Computed values

r2SCAN+rVV10 gives LiTmMgS₃ (space group Imm2) a calculated density of 4.38 g/cm3 and a signed distance to the hull of all other phases (positive above) of 13 meV atom⁻¹.
Boltzmann equation in PET-MAD, on a structure that the potential relaxed and DFT didn't gives ZnS (space group F-43m) (temperature: 300, grain: 20) an average lattice thermal conductivity at 300 K from the Boltzmann transport equation with a machine-learned potential of 44.39 W/m-K, a lattice thermal conductivity along the most conductive direction at 300 K from the Boltzmann transport equation with a machine-learned potential of 44.39 W/m-K, a smallest principal value of the MLIP-based BTE lattice thermal conductivity tensor at 300 K of 44.39 W/m-K, a ratio of maximum to minimum directional lattice thermal conductivity at 300 K from the Boltzmann transport equation with a machine learning interatomic potential of 1.00, an average isotopically pure lattice thermal conductivity at 300 K (BTE, machine-learning potential) of 50.77 W/m-K and a mean frequency-normalised phonon linewidth at 300 K from MLIP-based Boltzmann transport of 1.83 %. When it is measured, the thermal conductivity is 26.5 W/(m K) (zincblende, 273 K).
AMSET without the carriers' screening of phonons (r2SCAN's bands fitted to HSE06's, with spin-orbit coupling) gives Ba₂Pb₃O₈ (space group C2/m) (temperature: 900, bands: hse06, carriers: electrons, doping: 19) a μe (AMSET, 900 K) of 8 cm²/Vs, a second-best-axis μn at 900 K computed with AMSET of 8 cm²/Vs, a polar optical phonon (POP) fraction of intrinsic electron scattering at 900 K of 98 %, a 1/τ_POP (electrons, pure crystal, 900 K) of 479.9 per ps, an electron mobility at n = 10¹⁹ cm⁻³ and 900 K (AMSET) of 7 cm²/Vs and a σ (AMSET, ne = 10¹⁹ cm⁻³, T = 900 K) of 12 S/cm.
r2SCAN+D4 gives TeSe (space group P3₂21) a bulk modulus B0 of 19 GPa.
r²SCAN predicts that YAg₃S₃ (space group R-3) has a bulk modulus B0 of 72 GPa.
HSE predicts that La₃GaO₆ (space group Cmc2₁) has a computed smallest direct gap of 5.62 eV.
r2SCAN+rVV10 predicts that Sn4GeSe5 (space group Pnma) has a magnetization M of 0.00 μB/atom.
r2SCAN+U gives NiMnAl₂O₆ (space group R3) a computed smallest direct gap of 2.33 eV.
r2SCAN+rVV10 gives CsSbCl3 (space group Pm-3m) a ΔEf of -1.37 eV per atom.
r²SCAN gives Sm₆MoO₁₂ (space group R-3) a modulus of rigidity of 65 GPa and an elastic modulus (E) of 171 GPa.
Boltzmann equation in r2SCAN+rVV10 predicts that As₂SeS₂ (space group P2₁/c) has a coherence fraction κC/(κP + κC) at 300 K from r2SCAN BTE calculations of 7.54 %, a r2SCAN Boltzmann-transport lattice thermal conductivity anisotropy (highest/lowest direction) at 300 K of 3.23, a worst-direction phonon thermal conductivity kph at 300 K (Boltzmann transport, r2SCAN) of 0.72 W/m-K, a mean relative phonon linewidth at 300 K (BTE, r2SCAN) of 1.71 % and an average lattice thermal conductivity at 300 K from the Boltzmann transport equation with r2SCAN of 1.45 W/m-K.
HSE gives ZrZnAs2 (space group P3m1) a computed band-gap energy of 0.00 eV.
Boltzmann equation in the hybrid HSE06, with Hf's mass set to 72.6 gives HfSnO₄ (space group Cmmm) (temperature: 300, mass of: Hf, mass: 72.6) an off-diagonal share of the phonon thermal conductivity at 300 K in an HSE06 BTE calculation with the mass of one atomic species changed of 1.01 %, a Γ_4ph/Γ_total of heat-carrying modes (300 K, BTE, HSE06, modified mass for one element) of 3.0 %, a median mean free path for heat conduction at 300 K from the phonon Boltzmann equation with HSE06 and a modified mass for one element of 70.0 nm, an a-axis lattice thermal conductivity at 300 K (BTE, HSE06, atomic mass of one element modified) of 27.36 W/m-K, a κph,b (300 K, HSE06 BTE, modified mass for one atomic species) of 29.45 W/m-K and a c-axis lattice thermal conductivity κl at T = 300 K from Boltzmann transport with the HSE06 hybrid functional and a modified mass for one element of 47.73 W/m-K.
r2SCAN+U predicts that MgFe₂PtO₆ (space group R3) has a calculated density of 6.78 g/cm3 and a signed distance to the hull of all other phases (positive above) of 21 meV atom⁻¹.
r2SCAN+rVV10 predicts that MgCN₂ (space group I-42d) has a cell volume per atom of 7.6 Å³ per atom.
r²SCAN predicts that Cs₃CuSiSe₄ (space group Cm) has a cell volume per atom of 35.5 Å³ per atom.
r2SCAN+U gives BaCr₂O₄ (space group Pmmn) a modulus of rigidity of 51 GPa and an elastic modulus (E) of 135 GPa.
perturbation theory (r2SCAN) gives Ba₃CeTe₇ (space group Imm2) (temperature: 600, bands: hse06, carriers: holes, doping: 19) a clamped-ion permittivity ε∞ used for AMSET transport calculations of 10.4.
r2SCAN+D4 gives ordered GaGeTe₀.₅Se₀.₅ (space group R3m) a magnetization M of 0.00 μB/atom.
HSE gives CaMo₂O₄ (space group P-1) a ΔEf of -2.19 eV per atom.
r²SCAN predicts that Cd₄GeTeS₅ (space group Cc) (temperature: 300) has a c-axis lattice thermal conductivity at 300 K from the Boltzmann transport equation with r2SCAN of 1.76 W/m-K.
r²SCAN predicts that monoclinic CoGe has a magnetization M of 0.00 μB/atom.
r²SCAN predicts that Li₂CuAl (space group F-43m) has a computed band-gap energy of 0.00 eV.
r2SCAN+rVV10, for the best-conducting or the mean polarisation predicts that PbLuMn₂Te₈ (space group P3m1) (remark: above a zero of ε1 at 0.35 eV that is too damped to count) has a lowest plasmon energy for the most conductive or the average polarisation of 16.11 eV.
r2SCAN+U gives Cu2BeO4 (space group I41/amd) a magnetization M of 0.00 μB/atom.
r2SCAN+rVV10 predicts that Ag4CuI5 (space group I-4) has a calculated density of 5.72 g/cm3, a signed distance to the hull of all other phases (positive above) of 24 meV atom⁻¹ and a cohesion energy of 2.64 eV per atom. Experimentally, Ag0.8Cu0.2I (alloy, miersite, F-43m) has a density of 5.64 g/cm³ (natural mineral, pycnometer).
r²SCAN predicts that RhGe₂ (space group Fm-3m) has a ΔEf of -0.28 eV per atom.
r²SCAN gives Zr4C3O (space group Pm-3m) a bulk modulus B0 of 234 GPa.
DD-RSH-CAM with spin-orbit coupling predicts that LiBe₂GaSe₄ (space group Pc) has a computed DD-RSH-CAM minimum direct gap minus fundamental gap of 0.03 eV.
r2SCAN+rVV10 predicts that AlBP₂ (space group I-42d) has a modulus of rigidity of 85 GPa and an elastic modulus (E) of 206 GPa.
r²SCAN gives AlB2 (space group P6/mmm) a computed band-gap energy of 0.00 eV.
Boltzmann equation in r2SCAN+rVV10 gives In₅As₃Se₃ (space group Pmm2) a coherence fraction κC/(κP + κC) at 300 K from r2SCAN BTE calculations of 2.87 %, a mean relative phonon linewidth at 300 K (BTE, r2SCAN) of 1.41 % and an average lattice thermal conductivity at 300 K from the Boltzmann transport equation with r2SCAN of 3.25 W/m-K.